{"formula": "GeSi6C", "sg": "Amm2", "case": "neutral V_{Si} (next to 1 C), simulation box of 64 atoms", "xc": "HSE12", "DOS within ~0.4 eV of EF [states/eV per atom]": 0.058}
{"formula": "stannite Cu2HgSiTe4", "case": "Bi_{Hg}, 1 out of 5", "xc": "PBE0", "remark": "doubtful", "theoretical largest Eg near the Fermi energy [eV]": 1.247}
{"formula": "Hf3Zr2N5", "sg": "Cm", "case": "neutral N vacancy (site 3 of 5), 30-atom cell, from the pure elements", "xc": "DFT-PBEsol", "formation energy E_f [eV]": 3.70}
{"formula": "Zr2IrP", "sg": "P21/m", "xc": "PET-OMat-S (machine-learned potential)", "formation energy from the elements [eV per atom]": -1.09}
{"formula": "CsCl-type CoSi", "sg": "Pm-3m", "case": "Cu_{Si}, 1 out of 16", "xc": "DFT (LDA)", "DOS within ~0.4 eV of EF [states/eV per atom]": 0.769, "electron spin polarization in an energy window around EF [%]": -10.66, "total spin moment per cell [μB]": 4.769, "maximum local spin moment [μB]": 0.342}
{"formula": "Ni3Zn4", "sg": "P63/m", "xc": "DFT-HSE06", "DOS within ~0.4 eV of EF [states/eV per atom]": 0.347}
{"formula": "HfSnS2Te2", "sg": "P3m1", "case": "neutral S vacancy (next to 3 Hf), 24-atom cell", "xc": "r2SCAN+rVV10", "DOS within ~0.4 eV of EF [states/eV per atom]": 0.350}
{"formula": "ordered Hf0.5Zr1.5Ni2Au", "sg": "Amm2", "xc": "DFT-PBEsol", "DOS within ~0.4 eV of EF [states/eV per atom]": 0.669, "mixing energy relative to Hf2Ni2Au and Zr2Ni2Au in the P4/mbm structure [meV atom⁻¹]": 0.680}
{"formula": "Zn3S2Se", "sg": "P-4m2", "case": "Bi substituting for Se, 1 in 8", "xc": "DFT-r2SCAN", "substitution energy E_sub [eV]": 3.14}
{"formula": "KTlCl2", "sg": "R3m", "case": "(11-20) surface, 8.7 Å film", "xc": "DFT-PBEsol", "IP [eV]": 5.51}
{"formula": "BaIrO3", "sg": "P63mc", "experimental value": "BaIrO3 (5H, C2/m): density = 9.08 g/cm³ (crystallographic density)", "xc": "DFT-r2SCAN", "cell length a [Å]": 5.774, "c [Å]": 5.157, "mass density [g cm⁻³]": 8.422, "average nearest-neighbor distance [Å]": 2.192, "mean separation ⟨d⟩ between barium and its 9 closest neighbors [Å]": 2.884}
{"formula": "La6CSb2", "case": "(111) film, about 12 Å thick (on the ordered crystal's own axes), with Y for the outermost La", "xc": "DFT-r2SCAN", "DOS within ~0.2 eV of EF [states/eV per atom]": 0.971}
{"formula": "Sc3PdSn2", "sg": "P4/mmm", "xc": "DFT-PBEsol", "incompressibility [GPa]": 86}
{"formula": "NiTl2OsO6", "sg": "Fm-3m", "case": "neutral V_{Ni}, simulation box of 40 atoms", "xc": "SOGGA", "remark": "not the ground state; doubtful: the moment doesn't fit the electron count, so bands are partly filled on this k-mesh", "total spin moment per cell [μB]": 5.322, "maximum local spin moment [μB]": 1.520}
{"formula": "La3ScSn12", "sg": "P4/mmm", "case": "neutral C interstitial, 32-atom cell, from the pure elements", "xc": "AM05", "remark": "doubtful: it includes the strain energy of another functional's geometry", "formation energy E_f [eV]": 2.18}
{"formula": "NbCr2Se6", "case": "neutral V_{Se} (next to 2 Cr and 1 Nb) in a sheet, simulation box of 27 atoms", "xc": "mBEEF", "DOS within ~0.4 eV of EF [states/eV per atom]": 0.265, "electron spin polarization in an energy window around EF [%]": 25.71, "maximum local spin moment [μB]": 3.039}
{"formula": "CoPt4", "case": "(10-11)-cut slab, ~7 Å thick ({733} of the parent cubic lattice), outermost Pt replaced by Ni", "xc": "DFT-r2SCAN", "theoretical E_gap [eV]": 0.00}
{"formula": "ordered Cd0.25Hg0.75S0.5Te0.5", "sg": "Amm2", "xc": "DFT-r2SCAN", "volume per atom [A^3/atom]": 30.5}
{"formula": "HRhS2", "sg": "Pmn21", "case": "two-dimensional (2D) nanosheet, 1-layer", "xc": "DFT (LDA)", "cleavage energy [J/m2]": 0.37}
{"formula": "MgCu5", "sg": "P6/mmm", "case": "neutral Cu vacancy (8-fold site), 36-atom cell, Cu-rich", "xc": "DFT-HSE06", "remark": "doubtful: it includes the strain energy of another functional's geometry", "formation energy E_f [eV]": 0.64}
{"formula": "MgZrPtAg", "sg": "F-43m", "case": "Ta_{Zr}, 1 out of 8", "xc": "r2SCAN+SOC", "remark": "doubtful: it includes the strain energy of another functional's geometry", "substitution energy E_sub [eV]": 1.37}
{"formula": "Y3NiCu2Al3", "sg": "P31m", "case": "neutral Cu interstitial, 27-atom cell, from the pure elements", "xc": "DFT-PBEsol", "formation energy E_f [eV]": 1.46}
{"formula": "chalcopyrite MgSiP2", "experimental value": "band gap = 2.03 eV (chalcopyrite)", "xc": "vdW-DF3-opt2", "theoretical largest Eg near the Fermi energy [eV]": 1.309, "theoretical gap between the highest occupied and lowest unoccupied levels [eV]": 1.309}
{"formula": "V2FePt3", "case": "(010)-cut slab, ~11 Å thick ({110} of the parent tetragonal lattice)", "xc": "DFT-PBEsol", "remark": "not the ground state; doubtful", "cell length a [Å]": 3.772, "unit-cell edge length b [Å]": 3.807, "average nearest-neighbor distance [Å]": 2.600, "separation of the outermost nuclei along the surface normal [Å]": 9.369}
{"formula": "ZrTa2N", "sg": "P4/nmm", "xc": "DFT-r2SCAN", "volume per atom [A^3/atom]": 15.4}
{"formula": "HfZrSn2S8", "sg": "I-4m2", "xc": "r2SCAN+D3(BJ)-ATM", "theoretical E_gap [eV]": 1.32}
{"formula": "Mg2Zn3S2Te3", "sg": "R3m", "case": "(11-20) surface, 6.3 Å film", "xc": "DFT-HSE06", "average nearest-neighbor distance [Å]": 2.450, "film thickness t from the outermost nuclear positions [Å]": 4.978, "shortest interatomic distance d_min [Å]": 2.260}
{"formula": "BiSeBr", "sg": "P3m1", "case": "two-dimensional (2D) nanosheet, 1-layer", "xc": "PET-MAD-S 1.6+D3(BJ) (machine-learned potential)", "cleavage energy [J/m2]": 0.26}
{"formula": "TiVSn2S8", "sg": "P2/m", "case": "two-dimensional (2D) nanosheet, 1-layer", "xc": "HSE06+D3(BJ)", "IP [eV]": 6.92}
{"formula": "ordered Bi2S1.5Te1.5", "sg": "Cm", "case": "neutral Te_{Bi} (site 3 of 4), 30-atom cell, chemical potentials of the pure elements", "xc": "DFT (LDA)", "remark": "doubtful: it includes the strain energy of another functional's geometry", "formation energy E_f [eV]": 1.57}
{"formula": "Pb4SnSe2Te3(100) surface", "sg": "Imm2", "case": "t_film = 8.9 Å", "xc": "DFT-PBEsol", "IP [eV]": 4.61}
{"formula": "Ga3Al3PAs5", "sg": "P1", "case": "neutral V_{Ga} (site 2 of 3), simulation box of 24 atoms", "xc": "SCAN", "remark": "doubtful: the moment doesn't fit the electron count, so bands are partly filled on this k-mesh", "total spin moment per cell [μB]": 0.729, "maximum local spin moment [μB]": 0.210}